DFT results

HSE06-D3(BJ)//r²SCAN+rVV10 with a ωB97M-V cluster correction run on α-cristobalite SiO2(101) with 4.9 single silanols per nm², etch step (*CH2)SiF3 + HF(g) + H2O(g) → *CH3 + H2O(g) + SiF4(g) (HF breaking the last Si-C back bond, with H2O as the proton's relay), 1.63 nm² cell (remark: not checked against measurements) finished: pre-reaction coadsorption energy of the two molecules (negative values indicate binding) = -1.33 eV, overall reaction energy (isolated reactants to isolated products) = -1.00 eV, relative energy of the adsorbed product state (separated reactants = 0) = -1.68 eV, product desorption energy (total for both gas molecules) = 0.67 eV